First-principles data

crystal; symmetry; system; theory; remark; result
Ce5Fe2B6; R-3m; V_Ce^0 (14-fold site), 52-atom simulation cell; HSE06; doubtful: this method may have relaxed the cell to another structure than the given one; DOS within ~0.4 eV of EF 0.473 states/eV per atom
IrPTe (010); Pca21; thickness t = 18.2 Å; LDA; -; calculated min. direct gap 0.823 eV
Sc2Pd3Al; P-3m1; -; PBEsol; -; DOS within ~0.4 eV of EF 0.562 states/eV per atom
Ta2WMn; Pmma; (001) surface, 8.8 Å film; PBEsol+DMFT; -; "largest lasting magnetic moment of any d shell in the paramagnetic regime 0.235 μ_B; max. instantaneous d moment 1.856 μ_B; quasiparticle mass enhancement 1.125"
Al8PAs6Sb; Pmm2; Se_Sb, 1 in every 4 substituted; r²SCAN; doubtful; energy of substitution -0.50 eV
Y2LuScO6 (11-20); P-6m2; thickness t = 3.6 Å; HSE06; -; specific surface energy 1.06 J/m²
β-B3Si; -; -; PET-OMat-S (machine-learned potential); -; E_f -0.03 eV atom⁻¹
TiV (001); P4/nmm; thickness t = 19.3 Å; r²SCAN; -; specific surface energy 1.54 J/m²
YPt4Ge (001); Pmma; thickness t = 20.5 Å; r2SCAN+SOC; -; work function Φ 3.82 eV
V2AgO6 (100); P-1; thickness t = 10.4 Å; HISS; -; calculated E_gap 2.40 eV
Mg2La3Pt2AuIn; Amm2; (010) surface, 13.2 Å film; r²SCAN; -; work function Φ 2.70 eV
BaSrCu2S2F2; P4mm; V_F^0, 32-atom simulation cell; r²SCAN; -; "average outward relaxation of the first-neighbor shell around the defect 0.001 Å; maximum atomic displacement in the host lattice 0.034 Å"
Pd2AuCu3; P4/mmm; (110) surface, 4.3 Å film; PBEsol; -; DOS within ~0.2 eV of EF 0.494 states/eV per atom
Sc6ReO12 (10-11); R-3; thickness t = 11.7 Å; HISS; -; largest single-site spin moment (m_max) 0.510 μ_B
NbZn2Ga; P4/mmm; Ga_Nb^0, 32-atom simulation cell; r2SCAN+SOC; -; DOS within ~0.4 eV of EF 0.229 states/eV per atom
Cs3CoH6; Fm-3m; V_Cs^0 (6-fold site), 30-atom supercell, referenced to the pure elements; SCAN; doubtful: it includes the strain energy of another functional's geometry; energy of formation 1.62 eV
Ta13Cr3; Amm2; neutral Ta vacancy (site 3 of 7), 32-atom cell, Ta-rich; r2SCAN+SOC; doubtful: it includes the strain energy of another functional's geometry; energy of formation 3.35 eV
Mg3AgCu2 (110); P4/mmm; thickness t = 4.4 Å; TASK; -; work function Φ 3.45 eV
EuH2 (010); Pnma; thickness t = 7.3 Å; mBEEF; -; largest single-site spin moment (m_max) 6.769 μ_B
GdAl; -; (110) film, about 8 Å thick; r²SCAN; -; magnetization M 3.95 μB per atom
Cs2Tl2Te2S; P-1; -; r²SCAN; -; "unit-cell edge length a 4.896 Å; b 8.217 Å; cell length c 8.627 Å; crystallographic density Dx 5.371 g/cm³; mean NN distance 3.018 Å; mean interatomic distance between sulfur and its 2 nearest neighbouring atoms 2.635 Å"
Au2InSn; -; (100) film, about 8 Å thick ({11-20} on the underlying hexagonal axes), with Bi for the outermost In; r²SCAN; -; DOS within ~0.2 eV of EF 0.373 states/eV per atom
SrMg2As2 (11-20); P-3m1; thickness t = 17.6 Å; LDA; -; E_vac − E_CBM 3.30 eV
Mg2ZnV2O8; C2/m; -; r²SCAN; -; "directionally averaged hole effective mass (harmonic mean) 1.596 mₑ; polycrystalline shear modulus in the Voigt-Reuss-Hill approximation 64.07 GPa; Young's modulus E in the Hill approximation 164.8 GPa; ΔH_mix relative to Mg3V2O8 (R-3m) and Zn3V2O8 (R-3m) -1.791 meV/atom; Poisson's ratio (Voigt–Reuss–Hill average) 0.286; longitudinal wave speed cL in a polycrystal 7.309 km/s"